Calculated properties

C2Hf2Ta (010) [C2/c]
functional: r²SCAN
electron work function: 2.73 eV

Ag6NdZn6 (100) [Immm]
functional: r²SCAN
electron work function: 4.08 eV

Hf5N5Ti (101) [C2/m]
functional: r²SCAN
electron work function: 2.68 eV

W5Pt3 [Cmmm], (311) surface
functional: r²SCAN
electron work function: 4.62 eV

Zr3Si [P42/n], (100) surface
functional: r²SCAN
electron work function: 3.49 eV

AgIn (100) [Pnma]
functional: RPBE
electron work function: 3.88 eV

FeCo3Ni3 [P63/m], (21-31) surface
functional: r²SCAN
electron work function: 4.76 eV

Ag2PbHgSe2S2 [C2], (100) surface
functional: r2SCAN+rVV10
electron work function: 5.43 eV

Hf3Si2 [P4/mbm], (310) surface
functional: r²SCAN
electron work function: 3.93 eV

TeTi2 (101) [Pnma]
functional: r²SCAN
electron work function: 3.37 eV

InPdSb (110) [F-43m]
functional: r²SCAN
electron work function: 4.51 eV

Co2FeMn (111) [P4/mmm]
functional: r²SCAN
electron work function: 4.72 eV

TaV (110) [Cmmm]
functional: r²SCAN
electron work function: 4.38 eV

GeNbZr (112) [Pnma]
functional: r²SCAN
electron work function: 3.94 eV

Rh2Si2Y (103) [I4/mmm]
functional: r²SCAN
electron work function: 4.20 eV

Ba2Pd9Sb3 (110) [C2/c]
functional: PBEsol
electron work function: 3.40 eV